First-principles data

- YP5 [P21/m], +2% uniaxial strain along [100]: PBEsol calculated VBM–CBM gap 0.00 eV
- HgCdSTe [R3m, no. 160], +1% equibiaxial strain in (0001): r²SCAN cell parameter a 4.466 Å, lattice constant c 21.46 Å, mass per unit volume 6.353 g/cm3, average distance from each atom to its closest neighbor 2.634 Å, shortest center-to-vertex distance in the Hg coordination polyhedron 2.677 Å, longest Hg–neighbour distance in the first coordination sphere 2.825 Å